Relaxed structures from a DFT study of the gas-phase insertion GeH4 + SiHCl → GeH3SiH2Cl

They can include metastable forms and fragments. Learned potentials proposed many of the starting structures.

A free molecule (1 Cl, 1 Ge, 5 H and 1 Si atoms, singlet), relaxed in ωB97X-D3(BJ):
8
pbc="F F F"
Cl 1.318 0.827 2.086
Si -0.218 0.892 0.711
H -1.496 0.766 1.451
H -0.172 2.214 0.041
Ge 0.09 -0.88 -0.819
H -1.031 -0.875 -1.871
H 1.442 -0.723 -1.529
H 0.067 -2.221 -0.071
